Calculated properties

Formula	Symmetry	Case	Functional	Remark	Result
SrAuSi	#187	-	SevenNet-l3i5 (machine-learned potential)	-	formation energy -0.63 eV per atom
YNi	#194	-	r²SCAN	-	density of states within about 0.4 eV of the Fermi level 0.599 states/eV per atom
vanadium ditelluride (VTe$_{2}$)	#164	-	HSE06	doubtful: it includes the strain energy of another functional's geometry	formation energy -0.55 eV per atom
Cr$_{4}$AlGa	#123	1 + 1 superlattice	r²SCAN	doubtful	elastic Debye temperature 567.4 K
CrCoGe	#194	-	PBEsol	-	formation energy -0.13 eV per atom
BaSrOTe	#129	1 + 1 superlattice	SCAN	-	hole mass (harmonic mean over directions) 0.820 m_e
Pb₃SnSeSTe₂	Pm	2/2 superlattice	r²SCAN	-	density 7.374 g/cm³; mean distance to the nearest neighbour 2.965 Å; lattice constant a 7.734 Å; lattice constant b 4.427 Å; lattice constant c 14.76 Å; β of the conventional cell 99.61 °
ZrSnO4	Pmmn	2 + 2 superlattice	HSE06	-	mean distance from Sn to its 4 nearest neighbours 2.033 Å